Simulation summary

(010) ordered Ga0.2Al0.8P0.2As0.8 surface (space group Cm), 4.0 Å thin film
functional: HSE06
ionization energy: 6.15 eV

PtAu intermetallic (space group P63/mmc), (10-10) slab, 14.5 Å thin film
functional: HISS
density of states within about 0.4 eV of the Fermi level: 0.441 states/eV per atom

ScTaCr4 intermetallic (space group F-43m), hafnium substituting for scandium, 1 out of 4
functional: r2SCAN
lattice constant a: 6.962 Å
mean distance from the doped site to its 16 nearest neighbours: 2.921 Å
change in volume per atom: 0.103 %

Co4Pt5Zn intermetallic (space group P4/mmm), (110) slab, 3.8 Å thin film
functional: MACE-MPA-0 (machine-learned potential)
surface energy: 1.94 J/m2